Calculated properties

## O interstitial in amorphous In-Zn-O (In:Zn = 1:3), at a site where it rests at charge 0 as a peroxide ion, with O bonded to Zn at 1.94 Å, Zn at 2.08 Å, Zn at 2.15 Å, and O bonded to Zn at 1.99 Å, Zn at 2.14 Å, Zn at 2.29 Å
HSE06 results
remark: a learned potential made the glass; not checked against measurements, and a related check on crystals missed; one site in one model; includes a lasting rearrangement of the glass
(2-/0) transition level above the valence band: 1.55 eV

## c-In2O3, Ga_{In}, on the In site with 6 O neighbours at a mean 2.18 Å, net spin 1 μB at charge +1 and 0 μB at charge 0
DD-r²SCAN results
remark: the host itself traps this carrier about as well
(0/+) donor level above the valence band: 0.77 eV
donor ionization energy (0/+): 2.75 eV

## substitutional Ag on the Sn site in freestanding 1T-SnS2 monolayer
r²SCAN+rVV10 results
remark: the same atoms are lower as another defect; such values missed their lab check
(+/2+) double donor level above the valence band: -0.60 eV
(+/2+) double donor level below the conduction band: 2.56 eV
charge-state transition energy E(+2/+1) on the absolute vacuum scale: -7.72 eV
(0/+) donor level above the valence band: 0.29 eV
donor ionization energy (0/+): 1.67 eV
charge-state transition energy E(+1/0) on the absolute vacuum scale: -6.83 eV

## GaN, Zn_{Ga}
HSE06 results
remark: the host's gap may be too narrow; not checked against measurements
acceptor ionization energy (-/0): 0.30 eV
(-/0) acceptor level below the conduction band: 2.91 eV
experimental value: GaN (P63mc): defect level above the valence band = 0.48 eV (for Zn, acceptor, one of five Zn levels), defect level above the valence band = 0.37 eV (for Zn, acceptor, one of several Zn levels)